DFT results

With HSE06+D3(BJ), we obtain for TaW2S4Se2 (Cm) a density of states within about 0.2 eV of the Fermi level of 0.256 states/eV per atom. With PBEsol, we obtain for the (110) surface of Heusler ZrNi2Ga (4.3 Å film) a density of states within about 0.2 eV of the Fermi level of 0.991 states/eV per atom. Calculations on the (010) surface of Hf3Mo2Pd (#65) (6.9 Å film) with r²SCAN+SOC yield a density of states within about 0.2 eV of the Fermi level of 1.038 states/eV per atom. Calculations on the (110) surface of HfPd2Ag (P4/mmm) (12.0 Å film) with WC yield a density of states within about 0.2 eV of the Fermi level of 0.405 states/eV per atom.